We ran harmonic transition-state theory on optB88-vdW//rev-vdW-DF2 on the reaction N2H4* → 2 NH2* on Ru(0001) precovered with 1.3 hfac per nm² (1.59 nm² cell, hfac: hexafluoroacetylacetonate) (remark: the same calculation in rev-vdW-DF2 missed its lab check on clean surfaces' barriers; any barrier to entering the layer is left out) and found that its log10 of the reaction probability per collision from the gas (300 °C, if the layer doesn't block it) is 0.0.